The (010) surface of YIn2N3 in Immm (9.7 Å film) was studied in GGA-PBE, where its E_vac − E_CBM equals 3.7 eV. Within rSCAN, ordered AlAs₀.₃₇₅P₀.₁₂₅Sb₀.₅ in No. 160 is found to have an electron effective mass m* of 0.15 m_0.